DFT results

GaAs1−xSbx (x = 0.8125)/InP heterojunction on In0.9375Ga0.0625P(110)
functional: HSE06 with spin–orbit coupling
conduction band lineup (second layer measured from the first layer): -0.315 eV
valence band lineup (first layer measured from the second layer): 1.14 eV
calculated bandgap of the first layer: 0.575 eV
calculated bandgap of the second layer: 1.40 eV

GaAs/InxGa1−xAs (x = 0.375) heterojunction on GaAs(001)
functional: HSE06 with spin–orbit coupling
conduction band lineup (second layer measured from the first layer): -0.329 eV
valence band lineup (first layer measured from the second layer): -0.152 eV
calculated bandgap of the first layer: 1.30 eV
calculated bandgap of the second layer: 0.823 eV

GaSb/In0.125Ga0.875As0.3125Sb0.6875 heterojunction on GaSb(001)
functional: HSE06 with spin–orbit coupling
conduction band lineup (second layer measured from the first layer): -0.351 eV
valence band lineup (first layer measured from the second layer): 0.0632 eV
calculated bandgap of the first layer: 0.589 eV
calculated bandgap of the second layer: 0.302 eV

Ge/Si0.75Ge0.25 on Si0.75Ge0.25(001)
functional: HSE06 with spin–orbit coupling
conduction band lineup (second layer measured from the first layer): -0.347 eV
valence band lineup (first layer measured from the second layer): 0.784 eV
calculated bandgap of the first layer: 0.583 eV
calculated bandgap of the second layer: 1.02 eV